alpha-Al2O3 (R-3c), Si on Al's site next to a vacancy of Al, charge +1, spin 3/2, about C3 symmetry, nucleus: Al with 6 O at 1.85 to 1.96 Å, 4.0 Å from the atom with the most spin, mean of 3 alike / HSE06 (remark: the ground state is unsure; the isotropic part lacks core polarization) / isotropic ²⁷Al hyperfine coupling a 1.45 MHz / axial ²⁷Al hyperfine coupling b (A∥ = a + 2b) 0.67 MHz
2H-AlN, N-on-Al antisite defect (N_Al), charge -2, spin 1, about Cs symmetry, nucleus: Al with 4 N at 1.86 to 1.93 Å, 2.41 Å from the atom with the most spin, mean of 2 alike / HSE06 (remark: the isotropic part lacks core polarization) / isotropic ²⁷Al hyperfine coupling a 25.2 MHz / axial ²⁷Al hyperfine coupling b (A∥ = a + 2b) 2.26 MHz